DFT results

r2SCAN predicts that MoSi2-type Au2Al in I4/mmm, #139 (-0.5% (001) biaxial strain) has a mean atomic volume of 16 Å³ per atom.
PBEsol gives ordered Cd0.5Zn0.5S0.5Se0.5 in Pmm2, #25 (+2.4% (001) biaxial strain) a mean atomic volume of 24 Å³ per atom.
r2SCAN predicts that WTiSiN in Pmm2, #25 has a mean atomic volume of 13 Å³ per atom.
optB88-vdW gives intermetallic Mg6SnAl in P4/mmm, #123 a mean atomic volume of 22 Å³ per atom.